compound	system	theory	remark	result
amorphous SiO2 surface with an OH density of 4.1 nm⁻²	reaction Mo(MeCp)(CO)2(NO) → Mo(MeCp)(CO)(NO)* + CO (Mo(MeCp)(CO)2(NO) = dicarbonyl(methylcyclopentadienyl)(nitrosyl)molybdenum) at a full inhibitor layer of bis(dimethylamino)dimethylsilane (bound by SiMe2(NMe2)2 + H* → SiC4H12N* + C2H7N; 2.1 per nm²), lateral cell area: 1.45 nm²	ωB97M-V//r2SCAN+rVV10	not checked against measurements; one patch of a glass that a learned potential made; the slab has a lower form	reaction energy (from the separated reactants to the adsorbed products) 0.84 eV
clean W(110) surface	reaction C2H6Si* → CH3* + CH3Si* at a full inhibitor layer of dichlorodimethylsilane (bound by SiMe2Cl2 → SiC2H6* + 2 Cl*; 2.0 per nm²), lateral cell area: 1.48 nm²	rev-vdW-DF2//r2SCAN+rVV10	r2SCAN+rVV10 missed its lab check on layers' densities and losses; other bonds change too; the products may lie far above their lowest places	reaction energy (to the adsorbed products) -0.08 eV
clean Ru(0001) surface	reaction Ru(acac)3 → C15H20O6Ru* + H* (by C-H scission; Ru(acac)3 = tris(acetylacetonato)ruthenium) at a full inhibitor layer of acetic acid (bound by AcOH → C2H3O2* + ½ H2; 7.6 per nm²), lateral cell area: 1.57 nm²	r2SCAN+rVV10	not checked against measurements; a product has no bond to the surface, and might desorb; the inhibitors move aside, over an unknown barrier	reaction energy (from the separated reactants to the adsorbed products) 0.81 eV
amorphous HfO2 surface with an OH density of 6.7 nm⁻²	reaction HfCl4 → HfCl3* + Cl* at a full inhibitor layer of butyltrihydroxysilane (bound by Si(nBu)(OH)3 + OH* → SiC4H11O3* + H2O; 4.2 per nm²), less one molecule per cell,, lateral cell area: 1.19 nm²	HSE06-D3(BJ)//r2SCAN+rVV10	not checked against measurements; one patch of a glass that a learned potential made; other bonds change too; the inhibitors move aside, over an unknown barrier; the reference layer relaxed to a lower form	reaction energy (from the separated reactants to the adsorbed products) -1.67 eV
TiN (100), bare	reaction [C4H9S]* + TiBr4 → Br* + [C4H9S]TiBr3 at a full inhibitor layer of butanethiol (bound by BuSH → C4H9S* + ½ H2; 5.6 per nm²), less one molecule per cell,, lateral cell area: 1.78 nm²	r2SCAN+rVV10	not checked against measurements; other bonds change too; the reference layer relaxed to a lower form	reaction energy (from the separated reactants to the separated products) 0.90 eV
clean Cu(111) surface	reaction [C4H7O2]* + HfCl4 → Cl* + [C4H7O2]HfCl3* at a full inhibitor layer of butanoic acid (bound by nPrCOOH → C4H7O2* + ½ H2; 6.1 per nm²), lateral cell area: 1.48 nm²	r2SCAN+rVV10	not checked against measurements	reaction energy (from the separated reactants to the adsorbed products) -0.02 eV
disordered RuO2 layer on Ru(0001), with 3.8 OH per nm² (a model of ruthenium's native oxide)	reaction Ru(EtCp)2 → Ru(EtCp)* + EtCp* (Ru(EtCp)2 = bis(ethylcyclopentadienyl)ruthenium), lateral cell area: 1.57 nm²	RPBE//r2SCAN+rVV10	not checked against measurements; its electronic state is in doubt; one patch of a glass that a learned potential made	reaction energy (from the separated reactants to the adsorbed products) 3.38 eV
hydroxylated monoclinic ZrO2(-111), with 4.5 bridging OH per nm², carrying the product of O-H* + Ru(EtCp)(dmpd) → O-Ru(EtCp)* + Hdmpd	reaction Ru(EtCp)* + H2 → RuH(EtCp)* + H* (with that H on an atom that held the fragment), lateral cell area: 1.33 nm²	ωB97M-V//r2SCAN+rVV10	not checked against measurements; the reference surface relaxed to a lower form; the surface rearranged as it relaxed	reaction energy (from the separated reactants to the adsorbed products) -1.02 eV
4H-SiC(0001), with one H on each top Si atom	reaction Si-H* + Mo(PhEt)2 → Si-Mo(PhEt)(PhEt·H)* (Mo(PhEt)2 = bis(ethylbenzene)molybdenum), 0.98 nm² cell	rev-vdW-DF2//r2SCAN+rVV10	not checked against measurements; a structure isn't fully relaxed; on the hexagonally stacked one of this polytype's two terraces; other bonds change too	reaction energy (from the separated reactants to the adsorbed products) 2.33 eV
amorphous MoO3 surface bearing 4.1 OH groups per square nanometer, a model of the native oxide on Mo metal	reaction [C4H12NSi]* + Ru(tmm)(CO)3 → [C4H12NSi]Ru(tmm)(CO)2* + CO (Ru(tmm)(CO)3 = tricarbonyl(trimethylenemethane)ruthenium) at a full inhibitor layer of bis(dimethylamino)dimethylsilane (bound by SiMe2(NMe2)2 + H* → SiC4H12N* + C2H7N; 2.0 per nm²), lateral cell area: 1.46 nm²	optB88-vdW//r2SCAN+rVV10	not checked against measurements; one patch of a glass that a learned potential made	reaction energy (from the separated reactants to the adsorbed products) 0.25 eV; reaction energy (from the separated reactants to the separated products) 0.49 eV
clean Mo(110) surface	reaction InCp → C5H4In* + H* (by C-H scission; InCp = (cyclopentadienyl)indium) at a full inhibitor layer of butanethiol (bound by BuSH → C4H9S* + ½ H2; 5.9 per nm²), lateral cell area: 1.54 nm²	optB88-vdW//r2SCAN+rVV10	not checked against measurements; the inhibitors move aside, over an unknown barrier	reaction energy (from the separated reactants to the adsorbed products) 1.62 eV
amorphous Si3N4 with surface densities of 4.3 NH2 and 4.3 NH per nm²	reaction [C8H17O3P]H* + Hf(NMe2)4 → [C8H17O3P]Hf(NMe2)3* + HNMe2 (Hf(NMe2)4 = tetrakis(dimethylamido)hafnium) at a full inhibitor layer of octylphosphonic acid (bound by OctPO3H2 + NH2* → PC8H18O3* + NH3; 4.3 per nm²), less one molecule per cell,, lateral cell area: 1.16 nm²	optB88-vdW//r2SCAN+rVV10	not checked against measurements; its edge-sharing tetrahedra may be unusually reactive; one patch of a glass that a learned potential made; the reference layer relaxed to a lower form; the slab has a lower form	reaction energy (from the separated reactants to the adsorbed products) -0.55 eV; reaction energy (from the separated reactants to the separated products) 0.19 eV
Ge(100)-(2×1), with one H on each dimer atom	reaction Ge-H* + Si2H6 → Ge-SiH3* + SiH4, 1.28 nm² cell	rev-vdW-DF2//r2SCAN+rVV10	not checked against measurements; other bonds change too	reaction energy (from the separated reactants to the adsorbed products) -0.58 eV; reaction energy (from the separated reactants to the separated products) -0.44 eV; desorption energy of the gaseous product 0.13 eV
hydroxylated (0001) surface of wurtzite ZnO with 5.6 bridging OH groups per nm²	reaction Hf(NEtMe)4 → Hf(NEtMe)3* + NEtMe* (with further changes of bonds; Hf(NEtMe)4 = tetrakis(ethylmethylamido)hafnium), lateral cell area: 1.08 nm²	rev-vdW-DF2//r2SCAN+rVV10	not checked against measurements; other bonds change too; the polar slab has an unscreened field	reaction energy (from the separated reactants to the adsorbed products, with the surface annealed) -3.30 eV
wurtzite CoO(0001) with 5.7 bridging OH per nm² (a model of native cobalt oxide)	reaction O-H* + Ru(tmm)(CO)3 → O-Ru(CO)3(tmm·H)* (Ru(tmm)(CO)3 = tricarbonyl(trimethylenemethane)ruthenium) at a full inhibitor layer of ethanol (bound by EtOH + OH* → C2H5O* + H2O; 5.7 per nm²), less one molecule per cell,, lateral cell area: 1.40 nm²	rev-vdW-DF2//r2SCAN+rVV10	not checked against measurements; a product has no bond to the surface, and might desorb; a surface atom is drawn up, over an unknown barrier; other bonds change too; this method nearly closes the oxide's gap	reaction energy (from the separated reactants to the adsorbed products) 1.29 eV
bare cubic TaN(100), distorted	reaction HfCl4 → HfCl3* + Cl* at a full inhibitor layer of pyridine (bound by pyridine → C5H4N* + ½ H2; 5.2 per nm²), lateral cell area: 1.54 nm²	optB88-vdW//r2SCAN+rVV10	not checked against measurements; the ideal slab's distortion is peculiar to this cell; the reference layer relaxed to a lower form	reaction energy (from the separated reactants to the adsorbed products) 1.45 eV
H-passivated Si(110) with a single H bonded to every outermost Si atom	reaction Si-H* + Ge2H6 → Si-GeH2(GeH3)* + H2, lateral cell area: 1.25 nm²	optB88-vdW//r2SCAN+rVV10	not checked against measurements	reaction energy (from the separated reactants to the adsorbed products) -0.47 eV; reaction energy (from the separated reactants to the separated products) -0.40 eV; desorption energy of the gaseous product 0.07 eV
Si0.5Ge0.5(100) carrying OH on the Si and H on the Ge of each dimer, alternately on either side of the row	reaction O-H* + Ru(tmm)(CO)3 → O-Ru(CO)3(tmm·H)* (Ru(tmm)(CO)3 = tricarbonyl(trimethylenemethane)ruthenium), lateral cell area: 1.22 nm²	optB88-vdW//r2SCAN+rVV10	not checked against measurements; one random arrangement of the alloy	reaction energy (from the separated reactants to the adsorbed products) -0.83 eV
amorphous Al2O3 with an OH density of 7.2 nm⁻², functionalized through Ru(chd)(CO)3 → Ru(chd)(CO)2* + CO, chd = cyclohexadiene	reaction Ru(chd)(CO)2* + H2 → RuH(CO)2(chd·H)* (and then RuC8H10O2 leaves to the gas), lateral cell area: 1.11 nm²	ωB97M-V//r2SCAN+rVV10	not checked against measurements; one patch of a glass that a learned potential made; the path runs on past a lower product; the slab has a lower form	reaction energy (from the separated reactants to the adsorbed products) 0.41 eV; reaction energy (from the separated reactants to the separated products) 1.47 eV; desorption energy of the gaseous product 1.06 eV